Simulation summary

Within HSE06, interstitial C near the interface of SiO2 on 4H-SiC(11-20) (0.9 Å into the 4H-SiC from interface 1, bonded to 1 C + 2 Si at charge +2, bonded to 1 C + 3 Si at charge -2) (remark: one site in one model; the defect moves or rebonds away from this site; this method missed its lab check) is found to have an isotropic C-13 hyperfine coupling of the atom with the most spin (charge state +1) of 49.3 MHz.

C substituting for O together with added H near the amorphous SiO₂/amorphous InGaZnO₄ interface (structural model 2) (1.7 Å from interface 1 on the amorphous SiO₂ side) was studied in HSE06 (remark: one site in one model; this method missed its lab check), where its isotropic C-13 hyperfine coupling of the atom with the most spin (charge state 0) equals 67.2 MHz.

Within HSE06, C on O's site with added F near the interface of amorphous Al2O3 on amorphous InGaZnO4 (6.3 Å into the amorphous InGaZnO4 from interface 2) (remark: one site in one model; this method missed its lab check) is found to have an isotropic C-13 hyperfine coupling of the atom with the most spin (charge state +4) of 515.7 MHz.